Simulation summary

the reaction Ru(dmbd)* → Ru(CH3C(CH2)C(CH2)CH2)* + H* on Ru/Si-terminated CsCl-type RuSi(110), dmbd: 2,3-dimethylbutadiene by r²SCAN+rVV10//rev-vdW-DF2 (remark: this method puts whole depositions too far uphill) -> ΔE_rxn (species adsorbed separately) 0.43 eV
reaction Al(MeCp)Cl* → Al(MeCp)* + Cl* on Al/Sc-terminated Al3Sc(111) by optB88-vdW//rev-vdW-DF2 (remark: this method puts whole depositions too far uphill) -> ΔE_rxn (species adsorbed separately) -0.08 eV
clean Si(001)-(2×1) surface, reaction AsH3(g) → AsH2* + H* (dissociative adsorption; AsH2 goes to the Si atom and H to the P atom) at the two atoms of one dimer (bare Si and bare P), A = 2.36 nm² per surface cell by rev-vdW-DF2//r²SCAN+rVV10 (remark: not checked against measurements) -> ΔE_rxn from the separated reactants to the product -1.54 eV
the reaction CHCHCHCHCHC* + O* → CCHCHCHCHC* + OH* on Rh(111) by optB88-vdW//rev-vdW-DF2 (remark: not checked against measurements) -> ΔE_rxn (species adsorbed separately) 0.09 eV
surface reaction cyclo[C(CH₂CH₃)(SiH)CHCHCHCH](ads) → EtCp(ads) + SiH(ads) on NiSi(111) with mixed Ni/Si termination by RPBE//rev-vdW-DF2 (remark: not checked against measurements; the surface itself rearranges) -> ΔE_rxn (species adsorbed separately) -0.80 eV
native copper oxide modeled as Cu₂O(100) with 5.6 bridging OH nm⁻², reaction O-H* + Hf(OtBu)4 → O-Hf(OtBu)3* + tBuOH (Hf(OtBu)4 = tetrakis(tert-butoxo)hafnium), A = 1.43 nm² per cell by HSE06-D3(BJ)//r²SCAN+rVV10 (remark: not checked against measurements) -> final-state energy with products adsorbed, relative to reactants at infinite separation -1.95 eV, net reaction energy with reactants and products at infinite separation -1.22 eV, overall reaction energy, separated reactants to separated products (annealed surface) -1.40 eV, energy required to desorb the gaseous product 0.73 eV
reaction Ru(dmbd)* → Ru(CH3C(CH2)C(CH2)CH2)* + H* on Al-terminated RuAl(100), dmbd: 2,3-dimethylbutadiene by r²SCAN+rVV10//rev-vdW-DF2 (remark: this method puts whole depositions too far uphill) -> ΔE_rxn (species adsorbed separately) 0.75 eV
Ru(0001) with 1.0×10¹⁴ cm⁻² F adsorbed on the terrace, etch step *RuO2 + *F → RuO2F(g) (the Ru is an adatom, and takes F from the terrace), surface area of 1.01 nm² per cell by rev-vdW-DF2//r²SCAN+rVV10 (remark: not checked against measurements) -> ΔE_rxn before desorption of the products -0.28 eV
CH₃CHO* → CH₂CHO* + H* on Mo(110) by rev-vdW-DF2 (remark: not checked against measurements) -> ΔE_rxn (species adsorbed separately) -0.51 eV
amorphous SiO₂ with a methylated surface, used as a model of SiOCH, having 2.8 Si-CH₃ and 1.4 OH per square nanometer, reaction O-H* + Hf(NMe2)4 → O-Hf(NMe2)3* + HNMe2 (Hf(NMe2)4 = tetrakis(dimethylamido)hafnium) at a full inhibitor layer of bis(dimethylamino)dimethylsilane (bound by SiMe2(NMe2)2 + H* → SiC4H12N* + C2H7N; 0.7 per nm²), A = 1.45 nm² per cell by optB88-vdW//r²SCAN+rVV10 (remark: not checked against measurements; one patch of a glass that a learned potential made; the slab may have a lower form) -> final-state energy with products adsorbed, relative to reactants at infinite separation -1.86 eV, net reaction energy with reactants and products at infinite separation -1.02 eV
W(110) (clean surface), reaction Si2Cl6 → Si(SiCl3)Cl2* + Cl* at a full inhibitor layer of butanethiol (bound by BuSH → C4H9* + S* + ½ H2; 2.7 per nm²), less one molecule per cell,, A = 1.48 nm² per cell by optB88-vdW//r²SCAN+rVV10 (remark: not checked against measurements) -> final-state energy with products adsorbed, relative to reactants at infinite separation -2.32 eV
CNH* dissociation into NH* and C* on Cu(111) by rev-vdW-DF2 (remark: not checked against measurements) -> ΔE_rxn (species adsorbed separately) 1.90 eV
AlN(0001) with 75% of the surface Al atoms bearing NH₂ and 25% bearing NH₃, reaction AcOH → C2H3O2* + H* (AcOH = acetic acid), A = 1.00 nm² per cell by optB88-vdW//r²SCAN+rVV10 (remark: not checked against measurements; the polar slab has an unscreened field) -> final-state energy with products adsorbed, relative to reactants at infinite separation -0.84 eV
amorphous Si₃N₄ film surface with NH₂ and NH site densities of 4.3 and 4.3 nm⁻², respectively, reaction N-H* + Ru(tmm)(CO)3 → N-Ru(CO)3(tmm·H)* (Ru(tmm)(CO)3 = tricarbonyl(trimethylenemethane)ruthenium) at a full inhibitor layer of butanoic acid (bound by nPrCOOH + NH2* → C4H7O2* + NH3; 4.3 per nm²), A = 1.16 nm² per cell by r²SCAN+rVV10 (remark: not checked against measurements; its edge-sharing tetrahedra may be unusually reactive; one patch of a glass that a learned potential made; the slab has a lower form) -> final-state energy with products adsorbed, relative to reactants at infinite separation 1.68 eV
dissociation of adsorbed AlH(N(CH₃)₃) into adsorbed AlH and adsorbed N(CH₃)₃ on Al/Ni-terminated NiAl(110) by rev-vdW-DF2 (remark: this method puts whole depositions too far uphill) -> ΔE_rxn (species adsorbed separately) 0.06 eV
the reaction CH3CHCH3* → CH3CHCH2* + H* on Si-terminated C54-TiSi2(111) by RPBE//rev-vdW-DF2 (remark: not checked against measurements) -> ΔE_rxn (species adsorbed separately) 0.62 eV